Relaxed structures from a DFT study of N on O's site next to Zn on In's site in In2O3 (Ia-3); on the In site with 6 O at a mean 2.19 Å

They can include metastable forms, forms that only their symmetry keeps from distorting, and reference structures, such as a clean host or a free molecule. Many lattices were held, and may come from another functional. Learned potentials proposed many of the starting structures, and made any amorphous part.

A supercell with the defect (63 In, 1 N, 95 O and 1 Zn atoms, charge +1, net moment 1 μB), relaxed in HSE06:
160
Lattice="0 -10.157 -10.157 0 -10.157 10.157 -10.157 0 10.157" pbc="T T T"
In -2.201 -10.154 -7.624
In -0.008 -7.613 -7.28
O -0.964 -11.583 -6.429
O -1.425 -8.805 -6.066
In -2.527 -12.344 -5.057
In -0.013 -10.144 -5.079
In -0.001 -5.076 -5.061
O -3.657 -8.811 -4.114
O -1.415 -13.896 -3.995
O -4.112 -11.577 -3.731
O -1.343 -11.109 -3.698
O -0.974 -6.508 -3.737
In -2.237 -15.289 -2.605
In -2.876 -10.165 -2.553
In -2.197 -5.083 -2.537
In -5.065 -12.688 -2.191
In -0.019 -7.641 -2.204
O -3.61 -14.235 -1.413
O -6.429 -11.132 -1.416
O -1.343 -9.21 -1.409
O -4.102 -8.733 -1.347
O -0.97 -3.671 -1.334
O -1.41 -16.457 -0.996
N -0.542 -13.29 -1.015
O -3.676 -11.476 -0.962
O -1.417 -6.438 -0.977
In -5.05 -15.231 0.001
In -2.545 -12.957 0.043
In -7.613 -12.355 0
In -5.092 -10.145 0.001
In -2.56 -7.955 0
In -5.067 -5.095 0.001
In 0 -5.097 -0.001
In -2.549 -2.885 0.001
In -0.078 -10.14 0.062
O -3.639 -16.567 0.96
O -6.509 -8.82 0.971
O -3.65 -6.414 0.974
O -1.438 -1.334 0.953
O -1.449 -11.45 1.074
O -0.979 -18.877 1.328
O -4.098 -13.802 1.342
O -1.326 -14.248 1.414
O -6.053 -11.58 1.353
O -8.822 -11.132 1.417
O -3.747 -9.179 1.431
O -0.994 -8.696 1.358
O -6.413 -6.058 1.428
O -1.34 -4.109 1.417
O -4.111 -3.656 1.355
In -0.003 -12.702 2.24
In -5.08 -7.617 2.194
In -0.002 -2.542 2.184
In -2.87 -15.222 2.54
In -7.284 -10.165 2.538
In -2.876 -5.072 2.543
In -2.221 -10.127 2.589
In -5.09 -12.701 2.892
In -5.058 -2.536 2.908
O -4.101 -16.65 3.722
O -1.337 -16.193 3.657
O -6.423 -14.265 3.658
O -9.191 -13.809 3.73
O -3.745 -11.134 3.673
O -8.818 -9.188 3.66
O -6.051 -8.739 3.73
O -4.106 -6.497 3.731
O -1.337 -6.038 3.667
O -6.407 -4.101 3.673
O -3.731 -0.968 3.663
O -0.97 -11.58 3.774
O -3.657 -13.888 4.11
O -6.523 -11.499 4.128
O -1.411 -8.813 4.117
O -8.742 -6.419 4.107
O -3.627 -3.735 4.133
In -7.607 -7.942 5.047
In -2.543 -17.427 5.071
In -10.142 -15.239 5.087
In -5.077 -15.241 5.071
In -7.623 -13.044 5.096
In -2.543 -12.357 5.101
In -5.071 -10.159 5.067
In 0.001 -10.163 5.099
In -2.546 -7.285 5.055
In -5.083 -5.074 5.07
In -7.612 -2.88 5.103
O -6.495 -16.585 6.038
O -3.651 -8.816 6.044
O -6.502 -6.419 6.044
O -1.421 -13.893 6.064
O -8.732 -11.483 6.156
O -6.045 -13.821 6.426
O -4.126 -11.573 6.438
O -9.169 -8.704 6.403
O -0.981 -6.522 6.405
O -6.037 -3.662 6.436
O -6.422 -19.348 6.495
O -3.734 -16.203 6.495
O -8.809 -14.271 6.462
O -1.352 -11.126 6.53
O -6.385 -9.166 6.48
O -3.76 -6.066 6.479
O -8.809 -4.118 6.532
Zn -10.151 -12.687 6.945
In -5.077 -17.775 7.268
In -0.002 -12.699 7.29
In -5.073 -7.613 7.266
In -7.911 -10.09 7.535
In -7.283 -15.239 7.596
In -2.895 -10.15 7.623
In -7.265 -5.089 7.625
In -10.144 -17.76 7.953
In -5.095 -12.712 7.962
O -8.799 -16.214 8.729
O -3.732 -14.263 8.742
O -1.361 -9.129 8.735
O -8.8 -6.124 8.737
O -6.047 -16.659 8.809
O -6.599 -11.181 8.762
O -4.127 -8.74 8.814
O -6.034 -6.499 8.814
O -9.193 -1.417 8.822
O -9.784 -12.275 9.024
O -8.744 -18.968 9.181
O -6.491 -13.916 9.194
O -3.725 -11.501 9.189
O -8.76 -8.966 9.164
O -6.454 -3.739 9.19
In -2.535 -7.933 10.149
In -7.607 -17.437 10.153
In -10.08 -15.215 10.175
In -7.56 -12.437 10.247
In -5.099 -10.15 10.161
In -0.004 -10.149 10.154
In -7.618 -7.298 10.151
O -6.518 -8.823 11.112
O -8.727 -3.75 11.111
O -8.675 -13.906 11.235
O -9.174 -16.663 11.498
O -6.034 -11.573 11.518
O -8.815 -11.145 11.487
O -9.174 -6.518 11.488
O -3.743 -9.175 11.57
O -6.411 -6.057 11.568
In -5.075 -7.613 12.35
In -7.936 -15.257 12.738
In -7.28 -10.161 12.692
In -7.953 -5.079 12.689
In -10.15 -7.61 13.048
O -8.821 -9.21 13.797
O -9.181 -13.808 13.935
O -6.053 -8.739 13.877
O -6.505 -11.501 14.264
O -8.73 -6.431 14.253
In -5.079 -10.154 15.234
In -7.613 -7.969 15.228
O -8.737 -11.504 16.222
O -9.182 -8.732 16.572
In -7.961 -10.157 17.777
